Q: What does GGA-PBE give for a film with its surfaces parallel to the (110) planes of MgRh (about 11 Å thick, with Au for the outermost Rh)?
A: The work function is 4.2 eV.

In the lab, B2Nb (P6/mmm) shows a work function of 4.03 eV (extrapolated to 0 K from linear high-temperature dependence).
Q: What does GGA-PBEsol give for AlB2-type B2Nb (11-20) (6.2 Å film)?
A: The work function is 4.9 eV.

Q: What does GGA-PBE give for NiPtSi2 (100) in Pmn2_1 (7.0 Å film)?
A: The work function is 4.8 eV.

Q: What does GGA-PBEsol give for the (100) surface of VRh2Sn in I4/mmm (8.0 Å film)?
A: The work function is 4.4 eV.

Task: estimate the GGA-PBEsol result for Pt2Mo-type Ni2V (001) in Immm (18.8 Å film).
Answer: work function 5.0 eV

Q: What does GGA-PBE give for the (110) surface of MnZn in Pm-3m (12.7 Å film) (remark: not the ground state)?
A: The work function is 4.6 eV.

Q: What does r2SCAN meta-GGA give for FeMnNi (11-20) in P3m1 (6.1 Å film) (remark: doubtful: a missing or small moment may come from starting with too little spin, or none)?
A: The work function is 4.5 eV.

Q: What does GGA-PBE give for the (11-20) surface of MoP in P-6m2 (6.5 Å film)?
A: The work function is 4.6 eV.

Task: estimate the r2SCAN meta-GGA result for an isolated sheet of SSeTa (remark: doubtful).
Answer: work function 5.7 eV

Q: What does WC give for the (010) surface of CsK4 in C2/m (7.4 Å film)?
A: The work function is 0.9 eV.

Q: What does RPBE give for ordered PtGe0.5Si0.5 (010) in P2_1/m (3.7 Å film)?
A: The work function is 4.8 eV.

Q: What does optB88-vdW give for a magnesium-on-phosphorus substitution (Mg_P) (4-fold site) in a sheet of C2PTa (1 in 8) (remark: doubtful)?
A: The work function is 5.7 eV.

Q: What does GGA-PBE give for Heusler MnNi2Sn (110) in Fm-3m (8.6 Å film)?
A: The work function is 4.4 eV.

Q: What does DFT-LDA give for PdSi2Ti (010) in Pmc2_1 (9.5 Å film)?
A: The work function is 4.7 eV.

Q: What does GGA-PBE give for an isolated sheet of Se2V?
A: The work function is 5.0 eV.

Q: What does GGA-PBEsol give for Ag2As2Sr (100) in P4/nmm (4.4 Å film)?
A: The work function is 4.1 eV.

Task: estimate the GGA-PBEsol result for Ge2NiPd (100) in Pmn2_1 (5.3 Å film).
Answer: work function 4.4 eV

Task: estimate the revPBE result for ordered NiGe0.5Si0.5 (100) in P2_1 (4.7 Å film).
Answer: work function 4.3 eV

In experiments on AsGa (zincblende, F-43m), the work function is 4.71 eV.
Q: What does r2SCAN meta-GGA give for AsGa (0001) in R-3m (20.0 Å film)?
A: The work function is 4.4 eV.

When NTi (Fm-3m) is measured, the work function is 3.75 eV.
Task: estimate the GGA-PBEsol result for rock-salt NTi (110) in Fm-3m (8.9 Å film).
Answer: work function 3.1 eV

Q: What does DFT-LDA give for GeSiW (100) in I4mm (4.9 Å film)?
A: The work function is 5.0 eV.

Task: estimate the GGA-PBEsol result for the (001) surface of B20 CoGe in P213 (4.6 Å film).
Answer: work function 4.6 eV

Q: What does GGA-PBEsol give for an iodine-on-selenium substitution (I_Se) (next to 2 Sn and 1 Ti) in a sheet of Se6SnTiZr (16.7% I) (remark: doubtful)?
A: The work function is 5.3 eV.

Task: estimate the PBE+D3(BJ) result for BaSi2 (11-20) in P6/mmm (12.3 Å film).
Answer: work function 3.1 eV